beta-Si3N4 (P6_3/m), antisite Si on the N sublattice next to a vacancy on the N sublattice (SiN–VN), q = -1, S = 1/2, 3-fold and 3-fold coordinated N sites with mean Si–N distances of 1.74 and 1.74 Å, approximate C1 symmetry
functional: PBEsol on HSE06 geometries
remark: this charge is never the stable one
total nitrogen spin population: 0.27 electrons
total silicon spin population: 0.73 electrons

sinoite (Si2N2O), vacancy on the N sublattice (VN), q = -2, S = 1/2, approximately C1 symmetry
functional: r2SCAN on HSE06 geometries
total nitrogen spin population: 0.21 electrons
total oxygen spin population: 0.11 electrons
total silicon spin population: 0.68 electrons

diamond cubic Si, Sn at a substitutional site next to an interstitial N atom (Sn_Si–N_i), net charge 0, electron spin 1/2, roughly Cs local symmetry
functional: DD-PBE0 on HSE06 geometries
remark: sensitive to the k-mesh
total nitrogen spin population: 0.01 electrons
total silicon spin population: 0.96 electrons
total tin spin population: 0.04 electrons

wurtzite ZnO (P63mc), N on O's site next to N on O's site, charge +1, spin 1/2, about C1 symmetry
functional: PBEsol on HSE06 geometries
remark: this charge is never the stable one
total nitrogen spin population: 0.65 electrons
total oxygen spin population: 0.14 electrons
total zinc spin population: 0.21 electrons